Simulation summary

Formula, Symmetry, Theory, K0 [GPa]
TlSnSbO6, "P-42_1m, no. 113", r2SCAN+rVV10, 189